optPBE-vdW predicts that a substitutional arsenic impurity at the nitrogen site (site 2 of 4) in trigonal NbW4CN4 (space group No. 156) (1 in 16) (remark: doubtful: it includes the strain energy of another functional's geometry) has an energy of substitution of 2.98 eV. DFT-PBEsol predicts that Ag substituting for Pt (next to 6 Te) in Pt2Te3 (space group C2/m) (1 in 12) has an energy of substitution of 1.54 eV. MACE-MPA-0 (machine-learned potential) gives Mn substituting for Ni in TaNiAgAl (space group F-43m) (1 in 8) an energy of substitution of 0.43 eV. rev-vdW-DF2 gives a substitutional boron impurity at the carbon site (next to 4 Si) in trigonal Ta2TiSi2C5 (space group No. 156) (1 in 15) (remark: doubtful: it includes the strain energy of another functional's geometry) an energy of substitution of 0.61 eV. optB86b-vdW predicts that a substitutional gold impurity at the palladium site in monoclinic PtPdNi3 (space group No. 12) (1 in 6) (remark: doubtful: it includes the strain energy of another functional's geometry) has an energy of substitution of 0.19 eV. r2SCAN+D3(BJ) gives P substituting for S (site 2 of 6) in ScAs3S6 (space group P21/m) (1 in 24) an energy of substitution of 1.41 eV. DFT-r2SCAN predicts that a substitutional gallium impurity at the silicon site (site 1 of 2) in trigonal TiMo2Si2C5 (space group No. 156) (1 in 8) has an energy of substitution of 1.18 eV. DFT-r2SCAN gives In substituting for Si in Pt3Si (space group C2/m) (1 in 8) an energy of substitution of 1.10 eV. DFT-r2SCAN gives Sb substituting for Pb (site 3 of 5) in Pb5SnS2Te4 (space group Pm) (1 in 10) an energy of substitution of 1.67 eV. PET-OMat-S (machine-learned potential) gives Li substituting for Ga in Pd4Ga3Ge (space group R3) (1 in 12) an energy of substitution of -0.30 eV. DFT-r2SCAN gives a substitutional gallium impurity at the silicon site (5-fold site) in orthorhombic La2ScPd4Si3 (space group No. 21) (1 in 9) an energy of substitution of 0.22 eV. DFT (LDA) gives a substitutional nickel impurity at the iron site in tau4-FeAl3Si2 (space group No. 60) (1 in 4) (remark: doubtful) an energy of substitution of 0.68 eV. r2SCAN+D3(BJ) predicts that a substitutional hafnium impurity at the niobium site in rhombohedral Mg2ScNbO6 (space group No. 146) (1 in 4) has an energy of substitution of 0.81 eV. DFT-PBEsol predicts that a substitutional bismuth impurity at the tungsten site in monoclinic tungsten diphosphide (space group No. 12) (1 in 12) has an energy of substitution of 5.35 eV. MACE-MPA-0 (machine-learned potential) predicts that a substitutional tin impurity at the thallium site in rhombohedral Y3Tl (space group No. 166) (under +0.75% of biaxial strain in the (111) plane, 1 in 9) has an energy of substitution of -0.90 eV. MACE-MPA-0 (machine-learned potential) gives a substitutional bismuth impurity at the silicon site (site 1 of 2) in monoclinic CsSiTe3 (space group No. 9) (1 in 8) an energy of substitution of 0.27 eV. DFT (LDA) predicts that a substitutional tin impurity at the scandium site in AlB2-type scandium diboride (1 in 8) (remark: doubtful: it includes the strain energy of another functional's geometry) has an energy of substitution of 4.46 eV. DFT-HSE06 gives a substitutional nitrogen impurity at the sulfur site (site 2 of 2) in rhombohedral La8As3PS4 (space group No. 166) (1 in 8) (remark: doubtful: it includes the strain energy of another functional's geometry) an energy of substitution of 2.89 eV. DFT-HSE06 gives a substitutional indium impurity at the silver site (4-fold site) in orthorhombic Sr2Ag3ZnAl4 (space group No. 21) (1 in 9) an energy of substitution of -0.30 eV. PET-OMat-S (machine-learned potential) predicts that a substitutional phosphorus impurity at the sulfur site (next to 3 Hg and 1 Zn) in trigonal HgZn3S3Te (space group No. 156) (1 in 12) has an energy of substitution of 1.02 eV. DFT-PBEsol predicts that a substitutional platinum impurity at the nickel site in cubic Nb6NiAu (space group No. 200) (1 in 4) has an energy of substitution of -1.56 eV. DFT-HSE06 predicts that Al substituting for Ge (site 1 of 6) in SnGe11 (space group P-4m2) (1 in 44) has an energy of substitution of 0.35 eV. DFT-r2SCAN predicts that a substitutional lead impurity at the tin site (site 2 of 3) in orthorhombic La4GaSn3 (space group No. 25) (1 in 12) has an energy of substitution of 0.29 eV. r2SCAN+rVV10 predicts that a substitutional palladium impurity at the platinum site (next to 4 Pt and 8 Ti) in orthorhombic Ti5Pt3 (space group No. 65) (1 in 12) has an energy of substitution of 0.85 eV.